Calculated properties

formula; symmetry; case; experimental value; method; remark; result
CsK3Au2Sb2; Pm, No. 6; neutral vacant cesium site, periodic cell with 32 atoms; -; r²SCAN; -; "total magnetic moment per cell 0.992 Bohr magnetons; largest single-site spin moment (m_max) 0.079 Bohr magnetons"
VOF2; Pnn2, No. 34; substitutional sulfur on the oxygen site, sublattice concentration 1/8; -; optPBE-vdW; -; "total magnetic moment per cell 7.998 Bohr magnetons; largest single-site spin moment (m_max) 1.150 Bohr magnetons"
WMo3Se4Te4; Cm; sheet, 1 layer; -; HSE06+D3; -; cleavage energy 0.37 J m-2
LaAu4ZnAl2; R-3m, No. 166; substitutional gallium on the zinc site, sublattice concentration 1/4; -; r²SCAN; -; ΔE_sub 0.44 eV
Zn2In2S5; R3m; sheet, 1 layer; -; rev-vdW-DF2; -; formation energy -0.63 eV/atom
Rb2PuCl6; P-3m1, No. 164; (10-10) facet, 12.5 Å slab; -; PBEsol; -; largest single-site spin moment (m_max) 3.934 Bohr magnetons
RuOsTe4; P2/m, No. 10; neutral vacant ruthenium site, pure-element reservoirs, 24-atom supercell; -; HSE06; doubtful: it includes the strain energy of another functional's geometry; E_f 3.08 eV
CsSrF3; P4/mbm, No. 127; neutral strontium on the cesium site, pure-element reservoirs, 40-atom supercell; -; PBEsol; -; E_f 0.93 eV
Ta2O5; Cmmm, No. 65; substitutional palladium on the tantalum site, 25% Pd doping; undoped Ta2O5 (phase not stated): band gap = 4.2 eV (300 K); HSE06; -; "calculated maximum gap around the Fermi energy 1.029 eV; calculated electronic gap between occupied and empty levels 0.462 eV; total magnetic moment per cell 1 Bohr magnetons; largest single-site spin moment (m_max) 0.320 Bohr magnetons"
Sr2SnS3; C2/c, No. 15; (110) facet, 10.8 Å slab; -; HISS; -; calculated Eg 2.93 eV
Co4Pt3Ni; Immm, No. 71; (010) facet, 9.3 Å slab; -; PBEsol; -; E_surf 2.60 J m-2
Al12Si; Im-3, No. 204; (001) facet, 11.4 Å slab; -; HSE06; -; electron work function 4.06 eV
TaWSSe3; P-3m1, No. 164; substitutional antimony on the selenium site (site 2 of 3), sublattice concentration 1/18; -; r²SCAN; doubtful: it includes the strain energy of another functional's geometry; ΔE_sub 2.26 eV
HfPt3Pd4; Immm; (100) surface, 9.8 Å film; -; SevenNet-l3i5 (machine-learned potential); -; E_surf 1.52 J m-2
Nb5Sn; Cmmm, No. 65; (100) facet, 6.9 Å slab; -; AM05; -; density of electronic states g(E) within roughly 0.2 eV on either side of the Fermi level 1.096 states/eV per atom
Hg4SeTe3; Pmn21, No. 31; substitutional chlorine on the selenium site, sublattice concentration 1/4; -; r²SCAN; doubtful; ΔE_sub -0.19 eV
NiAuIn4; P4/mmm, No. 123; (101) facet, 11.0 Å slab; -; r²SCAN; -; calculated Eg 0.00 eV
YCo2Ga2; I4/mmm, No. 139; substitutional tantalum on the yttrium site, sublattice concentration 1/5; -; PET-OMAD-S (machine-learned potential); -; ΔE_sub 2.55 eV
CsNa2F3; Immm, No. 71; -; -; LDA; doubtful: it includes the strain energy of another functional's geometry; formation energy -2.84 eV/atom
Au2In; I4/mcm, No. 140; (101) facet, 6.8 Å slab; -; r2SCAN+D3(BJ)-ATM; -; calculated Eg 0.00 eV
MgCu2SiS2Se2; Fmm2, No. 42; substitutional indium on the silicon site, sublattice concentration 1/4; -; optPBE-vdW; doubtful: it includes the strain energy of another functional's geometry; ΔE_sub 0.37 eV
RhAs3; Im-3; Ru substituting for Rh, 1 in 8; -; MACE-MPA-0 (machine-learned potential); -; ΔE_sub 0.62 eV
NaMg2InSe4; I-42m, No. 121; (100) facet, 15.6 Å slab; -; BEEF-vdW; -; CBM depth below vacuum 4.54 eV
Ni3CuSn3; Cm; (010) surface, 6.1 Å film; -; HSE06; -; density of electronic states g(E) within roughly 0.2 eV on either side of the Fermi level 0.401 states/eV per atom